Calculated properties

With HSE06 with spin–orbit coupling, we obtain for electrons in CuHg2AlTe4 (Pmn21) a Seebeck coefficient α for a doping density of 1e+18/cm³ at 600 K of -272 μV K⁻¹, a Seebeck coefficient α for a doping density of 1e+19/cm³ at 600 K of -115 μV K⁻¹ and a Seebeck coefficient α for a doping density of 1e+20/cm³ at 600 K of -87 μV K⁻¹.

With HSE06 with spin–orbit coupling, we obtain for holes in the valence band of Na3P3O6N3H3·H2O (C2, monoclinic) (remark: The holes are so heavy that they may hop rather than move in bands, which the calculation assumes) a Seebeck coefficient α for a doping density of 1e+18/cm³ at 600 K of 768 μV K⁻¹, a Seebeck coefficient α for a doping density of 1e+19/cm³ at 600 K of 569 μV K⁻¹, a Seebeck coefficient α for a doping density of 1e+20/cm³ at 600 K of 370 μV K⁻¹ and a Seebeck coefficient α for a doping density of 1e+21/cm³ at 600 K of 168 μV K⁻¹.

With r2SCAN with spin–orbit coupling, we obtain for electron transport in Bi4Se5S (C2/m, monoclinic) (remark: The undoped crystal's own electrons and holes change the coefficient by 10 μV/K or more up to 10¹⁹ per cm³ at 300 K, up to 10²⁰ at 600 K and up to 10²⁰ at 900 K, and the second set's often at heavier doping and lower temperature too. Those values hang on the overlap, and on giving electrons and holes the same relaxation time. r2SCAN can close a real gap. HSE06 gives these bands a gap of 0.07 eV) a Seebeck coefficient α for a doping density of 1e+18/cm³ at 600 K of -65 μV K⁻¹, a Seebeck coefficient α for a doping density of 1e+19/cm³ at 600 K of -70 μV K⁻¹, a Seebeck coefficient α for a doping density of 1e+20/cm³ at 600 K of -94 μV K⁻¹ and a Seebeck coefficient α for a doping density of 1e+21/cm³ at 600 K of -39 μV K⁻¹.

With r2SCAN with spin–orbit coupling, we obtain for holes in the valence band of scheelite SmVO4 a Seebeck coefficient α for a doping density of 1e+18/cm³ at 600 K of 820 μV K⁻¹, a Seebeck coefficient α for a doping density of 1e+19/cm³ at 600 K of 622 μV K⁻¹, a Seebeck coefficient α for a doping density of 1e+20/cm³ at 600 K of 424 μV K⁻¹ and a Seebeck coefficient α for a doping density of 1e+21/cm³ at 600 K of 229 μV K⁻¹.